{"compound": "clean InN(0001)-2×2 with In adatoms", "system": "neutral Sb atom on N's site, 1.30 nm² cell", "method": "r2SCAN+rVV10", "q(Sb) from Bader partitioning, layer 6 [e]": -0.77}